Simulation summary

[rev-vdW-DF2//r2SCAN+rVV10] a-HfO₂ with 6.7 F/nm², reaction F* + MoO2Cl2 → MoO2FCl2* (bound by one of its O in the place of that F), A = 1.19 nm² per cell (remark: r2SCAN+rVV10 missed its lab check on barriers; a lower path may exist; includes a rearrangement of the surface; one patch of a glass that a learned potential made; the slab has a lower form): activation barrier (from the adsorbed state) = 1.13 eV
[optB88-vdW//r2SCAN+rVV10] bare TiN(100), reaction C4H7O2* → C3H7* + CO2 at a full inhibitor layer of butanoic acid (bound by nPrCOOH → C4H7O2* + ½ H2; 5.6 per nm²), 1.78 nm² cell (remark: r2SCAN+rVV10 missed its lab check on layers' densities and losses; a higher saddle may lie on the way): activation barrier = 3.05 eV